Computed values

Formula  Case  Functional  Remark  Result
bond scission step c-[CCHCHCHCH]* → c-[CCCHCHCH]* + H* on the Sc/Si termination of ScSi(010) (lattice constants c < a < b)  -  rev-vdW-DF2  -  C-H distance in the transition state (breaking bond) 1.82 Å; magnitude of the transition state's imaginary frequency (rigid slab) 730 cm-1; net Bader charge on the adsorbate in the transition state -2.32 e; zero-point correction to the forward barrier -0.24 eV
reaction Ni(CH2CHCH2)(Cp)* → Ni(cyclo[CCHCHCHCH])(CH2CHCH2)* + H* on Ni/Si-terminated NiSi(111) precovered with 5.2 Cl per nm²  1.16 nm² cell  rev-vdW-DF2  the layer rearranges into a higher form than its reference, and a lower one may exist; the search may have missed a lower arrangement of the layer  C-H distance in the transition state (breaking bond) 1.43 Å; magnitude of the transition state's imaginary frequency (rigid slab) 885 cm-1; net Bader charge on the adsorbate in the transition state -0.39 e; zero-point correction to the forward barrier -0.16 eV
H abstraction from CH3CH2I* forming CH3CHI* and H* on Rh(111) functionalized with 1.9 acac per nm²  1.57 nm² cell, acac: acetylacetonate  rev-vdW-DF2  -  C-H distance in the transition state (breaking bond) 1.32 Å; magnitude of the transition state's imaginary frequency (rigid slab) 323 cm-1; net Bader charge on the adsorbate in the transition state 0.27 e; zero-point correction to the forward barrier -0.14 eV
the reaction Ir(C2H4)2(Cp)* → Ir(cyclo[CCHCHCHCH])(C2H4)2* + H* on Ir(211) precovered with 7.7 NH per nm²  1.82 nm² cell  rev-vdW-DF2  -  C-H distance in the transition state (breaking bond) 1.35 Å; magnitude of the transition state's imaginary frequency (rigid slab) 383 cm-1; net Bader charge on the adsorbate in the transition state -0.04 e; zero-point correction to the forward barrier -0.10 eV
reaction Cu(iPr-amd)* → Cu(CH3CH(CH2)NC(CH3)NCH(CH3)CH3)* + H* on Al-terminated θ-CuAl2(001) precovered with 2.7 CH3CH(CH2)CH3 per nm²  1.83 nm² cell, iPr-amd: N,N'-diisopropylacetamidinate  rev-vdW-DF2  the surface itself rearranges; counts from the reactant's rearranged layer; the search may have missed a lower arrangement of the layer  C-H distance in the transition state (breaking bond) 1.59 Å; magnitude of the transition state's imaginary frequency (rigid slab) 1236 cm-1; net Bader charge on the adsorbate in the transition state -2.01 e; zero-point correction to the forward barrier -0.20 eV
the reaction Mo(CH2CHCH2)Cp(CO)2* + O* → Mo(cyclo[CCHCHCHCH])(CH2CHCH2)(CO)2* + OH* on Mo(110) precovered with 9.1 O per nm²  1.75 nm² cell  rev-vdW-DF2  -  C-H distance in the transition state (breaking bond) 1.43 Å; H-O distance in the transition state (forming bond) 1.19 Å; magnitude of the transition state's imaginary frequency (rigid slab) 1213 cm-1; net Bader charge on the adsorbate in the transition state -2.93 e; zero-point correction to the forward barrier -0.11 eV
H-transfer step from adsorbed WO(C2H5)F3 to the W(110) surface, WO(C2H5)F3* → WO(C2H4)F3* + H*  -  rev-vdW-DF2  -  C-H distance in the transition state (breaking bond) 1.56 Å; magnitude of the transition state's imaginary frequency (rigid slab) 961 cm-1; net Bader charge on the adsorbate in the transition state -1.79 e; zero-point correction to the forward barrier -0.21 eV
reaction Ru(Me-amd)2(CO)2* → Ru(CH3NC(CH3)NCH2)(Me-amd)(CO)2* + H* on Ru(10-15) precovered with 5.9 Al per nm²  1.69 nm² cell, Me-amd: N,N'-dimethylacetamidinate  rev-vdW-DF2  -  C-H distance in the transition state (breaking bond) 1.52 Å; magnitude of the transition state's imaginary frequency (rigid slab) 981 cm-1; net Bader charge on the adsorbate in the transition state -2.04 e; zero-point correction to the forward barrier -0.19 eV
H-transfer step from adsorbed CH2C(O)CHCHCHCH to the Pt(111) surface, CH2C(O)CHCHCHCH* → CH2C(O)CHCHCHC* + H*  -  rev-vdW-DF2  -  C-H distance in the transition state (breaking bond) 1.49 Å; magnitude of the transition state's imaginary frequency (rigid slab) 785 cm-1; net Bader charge on the adsorbate in the transition state -0.30 e; zero-point correction to the forward barrier -0.15 eV
reaction Ni(tmeda)Cl2* → Ni(CH3N(CH2)CH2CH2N(CH3)CH3)Cl2* + H* on Al-terminated Ni2Al3(10-11)  tmeda: tetramethylethylenediamine  rev-vdW-DF2  it probably has a faster way to split  C-H distance in the transition state (breaking bond) 1.52 Å; magnitude of the transition state's imaginary frequency (rigid slab) 1263 cm-1; net Bader charge on the adsorbate in the transition state -3.60 e; zero-point correction to the forward barrier -0.21 eV
reaction Co(acac)3* → Co(CH3C(O)CHC(CH2)O)(acac)2* + H* on Si-terminated CoSi2(111) precovered with 4.0 I per nm²  1.49 nm² cell, acac: acetylacetonate  rev-vdW-DF2  -  C-H distance in the transition state (breaking bond) 1.65 Å; magnitude of the transition state's imaginary frequency (rigid slab) 1143 cm-1; net Bader charge on the adsorbate in the transition state -0.46 e; zero-point correction to the forward barrier -0.18 eV
H-transfer step from adsorbed CH3N(CH2)CHCH(O)N(CH3)CH3 to the Co(0001) surface, CH3N(CH2)CHCH(O)N(CH3)CH3* → CH3N(CH)CHCH(O)N(CH3)CH3* + H*  -  rev-vdW-DF2  -  C-H distance in the transition state (breaking bond) 1.62 Å; magnitude of the transition state's imaginary frequency (rigid slab) 831 cm-1; net Bader charge on the adsorbate in the transition state -1.05 e; zero-point correction to the forward barrier -0.12 eV
H-transfer step from adsorbed CH2CNHCH2 to the Ni(111) surface, CH2CNHCH2* → CH2CNHCH* + H*  -  rev-vdW-DF2  -  C-H distance in the transition state (breaking bond) 1.68 Å; magnitude of the transition state's imaginary frequency (rigid slab) 818 cm-1; net Bader charge on the adsorbate in the transition state -0.57 e; zero-point correction to the forward barrier -0.17 eV
W(CH3)6* → W(CH2)(CH3)5* + H* on tetragonal WSi2(112), Si-terminated, 3.2 N(CH3)2 nm⁻² precoverage  1.24 nm² cell  rev-vdW-DF2  -  C-H distance in the transition state (breaking bond) 2.02 Å; magnitude of the transition state's imaginary frequency (rigid slab) 48 cm-1; net Bader charge on the adsorbate in the transition state -0.81 e; zero-point correction to the forward barrier -0.20 eV
the reaction CH3CHCH* → CH3CCH* + H* on Al-terminated D023-ZrAl3(110)  -  rev-vdW-DF2  -  C-H distance in the transition state (breaking bond) 1.61 Å; magnitude of the transition state's imaginary frequency (rigid slab) 879 cm-1; net Bader charge on the adsorbate in the transition state -2.25 e; zero-point correction to the forward barrier -0.18 eV
reaction Ru(chd)(CO)3* → Ru(cyclo[CH2CHCHCHCHCH])(CO)3* + H* on Al-terminated RuAl(100) precovered with 1.2 chd per nm²  1.61 nm² cell, chd: 1,3-cyclohexadiene  rev-vdW-DF2  -  C-H distance in the transition state (breaking bond) 1.80 Å; magnitude of the transition state's imaginary frequency (rigid slab) 315 cm-1; net Bader charge on the adsorbate in the transition state -2.64 e; zero-point correction to the forward barrier -0.22 eV